According to PBEsol (partly with r²SCAN force constants) + T-matrix and Boltzmann transport, Au incorporated on the Sn sublattice (Au_Sn) in rutile SnO2 [P4_2/mnm] (charge state +1, free-carrier scattering neglected, directionally averaged) (remark: the same calculation in r2SCAN missed its lab check on dopants that give free carriers; the defect's scattering is probably a little low) has a number density of defects degrading the 300 K lattice thermal conductivity by 10% of 5.5e+19 cm^-3 and a number density of defects degrading the 300 K lattice thermal conductivity by 50% of 7.8e+20 cm^-3.
According to HSE06 (partly with r²SCAN force constants) + T-matrix and Boltzmann transport, a Zn interstitial defect (Zn_i) in diamond cubic Si [Fd-3m] (+1 charge state with 1 unpaired e⁻, excluding scattering by free carriers) (remark: the same calculation in r2SCAN missed its lab check on dopants that give free carriers; leaves out scattering by the defect's spin or reorientation) has a number density of defects degrading the 300 K lattice thermal conductivity by 10% of 3.6e+18 cm^-3 and a number density of defects degrading the 300 K lattice thermal conductivity by 50% of 8.2e+19 cm^-3.
At the PBEsol (partly with r²SCAN force constants) + T-matrix and Boltzmann transport level, Sn incorporated on the Ga sublattice (Sn_Ga) in rhombohedral GaInZnO4 [R3m] (modeled as ordered, net charge +1 per defect, ignoring phonon scattering by free carriers, mean over all directions) (remark: the same calculation in r2SCAN missed its lab check on dopants that give free carriers; the defect's scattering is probably a little low; the real, disordered material conducts heat much less well) shows a number density of defects degrading the 300 K lattice thermal conductivity by 10% of 1.7e+20 cm^-3.
At the PBEsol (partly with r²SCAN force constants) + T-matrix and Boltzmann transport level, Sn on P's site in zinc-blende GaP [F-43m] (charge -1, no free-carrier scattering) (remark: the same calculation in r2SCAN missed its lab check on dopants that give free carriers; the defect's scattering is probably a little low) shows a number density of defects degrading the 300 K lattice thermal conductivity by 10% of 1.3e+18 cm^-3 and a number density of defects degrading the 300 K lattice thermal conductivity by 50% of 3.6e+19 cm^-3.
According to r²SCAN + T-matrix and Boltzmann transport, a Ni interstitial defect (Ni_i) in wurtzite GaN (defects with charge +2 and 2 unpaired electrons, no phonon scattering by free carriers, mean over crystal directions) (remark: this method missed its lab check on dopants that give free carriers; the defect's scattering is probably a little low; leaves out scattering by the defect's spin or reorientation) has a number density of defects degrading the 300 K lattice thermal conductivity by 10% of 6.1e+18 cm^-3 and a number density of defects degrading the 300 K lattice thermal conductivity by 50% of 9.6e+19 cm^-3.
According to r²SCAN + T-matrix and Boltzmann transport, Pt on C's site in C [Fd-3m] (charge +2, no free-carrier scattering) (remark: this method missed its lab check on dopants that give free carriers) has a number density of defects degrading the 300 K lattice thermal conductivity by 10% of 1.3e+18 cm^-3 and a number density of defects degrading the 300 K lattice thermal conductivity by 50% of 1.9e+19 cm^-3.
At the HSE06 (partly with r²SCAN force constants) + T-matrix and Boltzmann transport level, As incorporated on the Al sublattice (As_Al) in w-AlN (neutral defect, directionally averaged) (remark: the same calculation in r2SCAN missed its lab check) shows a number density of defects degrading the 300 K lattice thermal conductivity by 10% of 2.3e+18 cm^-3 and a number density of defects degrading the 300 K lattice thermal conductivity by 50% of 4.1e+19 cm^-3.
According to PBEsol (partly with r²SCAN force constants) + T-matrix and Boltzmann transport, La incorporated on the In sublattice (La_In) in c-In2O3 (In(C2) site, q = 0) (remark: the same calculation in r2SCAN missed its lab check) has a number density of defects degrading the 300 K lattice thermal conductivity by 10% of 8.5e+19 cm^-3.
At the HSE06 (partly with r²SCAN force constants) + T-matrix and Boltzmann transport level, Si incorporated on the Hf sublattice (Si_Hf) in monoclinic HfO2 [P2_1/c] (charge state -2, free-carrier scattering neglected, directionally averaged) (remark: the same calculation in r2SCAN missed its lab check on dopants that give free carriers; the defect's scattering is probably a little low; the host's anharmonic force constants fit less well than usual) shows a number density of defects degrading the 300 K lattice thermal conductivity by 10% of 4.7e+19 cm^-3 and a number density of defects degrading the 300 K lattice thermal conductivity by 50% of 6.6e+20 cm^-3.
According to r²SCAN + T-matrix and Boltzmann transport, a C interstitial defect (C_i) in c-BP (+1 charge state with 1 unpaired e⁻, excluding scattering by free carriers) (remark: this method missed its lab check on dopants that give free carriers; leaves out scattering by the defect's spin or reorientation) has a number density of defects degrading the 300 K lattice thermal conductivity by 10% of 3.6e+18 cm^-3 and a number density of defects degrading the 300 K lattice thermal conductivity by 50% of 5.9e+19 cm^-3.
At the r²SCAN + T-matrix and Boltzmann transport level, Be on Si's site in 3C-SiC [F-43m] (charge -2, no free-carrier scattering) (remark: this method missed its lab check on dopants that give free carriers; the defect's scattering is probably a little low; the change in the bonds probably reaches beyond the atoms calculated) shows a number density of defects degrading the 300 K lattice thermal conductivity by 10% of 3.3e+19 cm^-3 and a number density of defects degrading the 300 K lattice thermal conductivity by 50% of 6e+20 cm^-3.
At the r²SCAN + T-matrix and Boltzmann transport level, Ni incorporated on the Mg sublattice (Ni_Mg) in rock-salt MgO (defects of charge +2, ignoring scattering from mobile carriers) (remark: this method missed its lab check on dopants that give free carriers; the defect's scattering is probably a little low) shows a number density of defects degrading the 300 K lattice thermal conductivity by 10% of 4.5e+19 cm^-3 and a number density of defects degrading the 300 K lattice thermal conductivity by 50% of 8.3e+20 cm^-3.
At the PBEsol (partly with r²SCAN force constants) + T-matrix and Boltzmann transport level, Pt on Ge's site in diamond-cubic Ge [Fd-3m] (neutral) (remark: the same calculation in r2SCAN missed its lab check; rough, as its electronic state depends on the k-points; the host's gap nearly or wholly closes in this functional; rough, as an atom is too loosely held to be harmonic; the force constants are rough) shows a number density of defects degrading the 300 K lattice thermal conductivity by 10% of 6.4e+17 cm^-3 and a number density of defects degrading the 300 K lattice thermal conductivity by 50% of 2.3e+19 cm^-3.
At the PBEsol (partly with r²SCAN force constants) + T-matrix and Boltzmann transport level, Sb incorporated on the Al sublattice (Sb_Al) in α-Al2O3 [R-3c] (neutral defect, directionally averaged) (remark: the same calculation in r2SCAN missed its lab check; may not be converged in the phonon mesh) shows a number density of defects degrading the 300 K lattice thermal conductivity by 10% of 1.6e+19 cm^-3 and a number density of defects degrading the 300 K lattice thermal conductivity by 50% of 3e+20 cm^-3.
According to PBEsol (partly with r²SCAN force constants) + T-matrix and Boltzmann transport, N on O's site in beta-Ga2O3 [C2/m] (threefold (two tetrahedral Ga neighbors) O site, neutral, 1 unpaired electron, averaged over directions) (remark: the same calculation in r2SCAN missed its lab check; leaves out scattering by the defect's spin or reorientation) has a number density of defects degrading the 300 K lattice thermal conductivity by 10% of 4.9e+20 cm^-3.
According to HSE06 (partly with r²SCAN force constants) + T-matrix and Boltzmann transport, a Na interstitial defect (Na_i) in cubic BAs [F-43m] (defects of charge +1, ignoring scattering from mobile carriers) (remark: the same calculation in r2SCAN missed its lab check on dopants that give free carriers) has a number density of defects degrading the 300 K lattice thermal conductivity by 10% of 4.3e+17 cm^-3 and a number density of defects degrading the 300 K lattice thermal conductivity by 50% of 4.8e+18 cm^-3.
According to HSE06 (partly with r²SCAN force constants) + T-matrix and Boltzmann transport, V on Si's site in zinc-blende GeSi [F-43m] (ordered model, charge -1, 2 unpaired electrons, no free-carrier scattering) (remark: the same calculation in r2SCAN missed its lab check on dopants that give free carriers; leaves out scattering by the defect's spin or reorientation; from a small supercell, whose images affect the defect strongly; the real, disordered material conducts heat much less well) has a number density of defects degrading the 300 K lattice thermal conductivity by 10% of 2.8e+18 cm^-3 and a number density of defects degrading the 300 K lattice thermal conductivity by 50% of 4.8e+19 cm^-3.
At the r²SCAN + T-matrix and Boltzmann transport level, B incorporated on the Al sublattice (B_Al) in zinc-blende AlAs [F-43m] (charge state q = 0) (remark: this method missed its lab check) shows a number density of defects degrading the 300 K lattice thermal conductivity by 10% of 8.8e+18 cm^-3 and a number density of defects degrading the 300 K lattice thermal conductivity by 50% of 1.5e+20 cm^-3.
According to HSE06 (partly with r²SCAN force constants) + T-matrix and Boltzmann transport, Ga incorporated on the In sublattice (Ga_In) in wurtzite InN (neutral defect, directionally averaged) (remark: the same calculation in r2SCAN missed its lab check) has a number density of defects degrading the 300 K lattice thermal conductivity by 10% of 1e+19 cm^-3 and a number density of defects degrading the 300 K lattice thermal conductivity by 50% of 2.5e+20 cm^-3.
At the PBEsol (partly with r²SCAN force constants) + T-matrix and Boltzmann transport level, C incorporated on the Zr sublattice (C_Zr) in monoclinic ZrO2 [P2_1/c] (direction-averaged, neutral vacancy-interstitial-type complex with carbon off-center) (remark: the same calculation in r2SCAN missed its lab check; the host's anharmonic force constants fit less well than usual) shows a number density of defects degrading the 300 K lattice thermal conductivity by 10% of 3e+19 cm^-3 and a number density of defects degrading the 300 K lattice thermal conductivity by 50% of 4.4e+20 cm^-3.
At the HSE06 (partly with r²SCAN force constants) + T-matrix and Boltzmann transport level, Ni incorporated on the Zn sublattice (Ni_Zn) in B4 ZnO (defects with charge +1 and 3 unpaired electrons, no phonon scattering by free carriers, mean over crystal directions) (remark: the same calculation in r2SCAN missed its lab check on dopants that give free carriers; the defect's scattering is probably a little low; leaves out scattering by the defect's spin or reorientation) shows a number density of defects degrading the 300 K lattice thermal conductivity by 10% of 1.3e+20 cm^-3.
At the PBEsol (partly with r²SCAN force constants) + T-matrix and Boltzmann transport level, H incorporated on the P sublattice (H_P) in zinc-blende AlP (+2 charge state, H displaced from the lattice site on relaxation, without phonon–carrier scattering) (remark: the same calculation in r2SCAN missed its lab check on dopants that give free carriers; the defect's scattering is probably a little low) shows a number density of defects degrading the 300 K lattice thermal conductivity by 10% of 3.9e+18 cm^-3 and a number density of defects degrading the 300 K lattice thermal conductivity by 50% of 5.6e+19 cm^-3.
According to r²SCAN + T-matrix and Boltzmann transport, N incorporated on the As sublattice (N_As) in zinc-blende InAs [F-43m] (charge state q = 0) (remark: this method missed its lab check; the host's gap nearly or wholly closes in this functional) has a number density of defects degrading the 300 K lattice thermal conductivity by 10% of 2.8e+19 cm^-3 and a number density of defects degrading the 300 K lattice thermal conductivity by 50% of 5e+20 cm^-3.
At the PBEsol (partly with r²SCAN force constants) + T-matrix and Boltzmann transport level, Ge incorporated on the Si sublattice (Ge_Si) in β-Si3N4 (neutral defect, directionally averaged) (remark: the same calculation in r2SCAN missed its lab check; this method makes the pure crystal's conductivity far too high; a defect's relative effect may be much too large) shows a number density of defects degrading the 300 K lattice thermal conductivity by 10% of 8.3e+18 cm^-3 and a number density of defects degrading the 300 K lattice thermal conductivity by 50% of 1.3e+20 cm^-3.
According to r²SCAN + T-matrix and Boltzmann transport, Mg incorporated on the B sublattice (Mg_B) in c-BN (defect charge +1, spin moment 2 μB, phonon-electron scattering not included) (remark: this method missed its lab check on dopants that give free carriers; the defect's scattering is probably a little low; leaves out scattering by the defect's spin or reorientation; rough, as its spin state depends on the k-points; sensitive to a small gap between the defect's levels) has a number density of defects degrading the 300 K lattice thermal conductivity by 10% of 3.6e+18 cm^-3 and a number density of defects degrading the 300 K lattice thermal conductivity by 50% of 7e+19 cm^-3.
At the r²SCAN + T-matrix and Boltzmann transport level, a Li interstitial defect (Li_i) in wurtzite BeO (charge state +1, free-carrier scattering neglected, directionally averaged) (remark: this method missed its lab check on dopants that give free carriers; the defect's scattering is probably a little low) shows a number density of defects degrading the 300 K lattice thermal conductivity by 10% of 1.5e+19 cm^-3 and a number density of defects degrading the 300 K lattice thermal conductivity by 50% of 2.9e+20 cm^-3.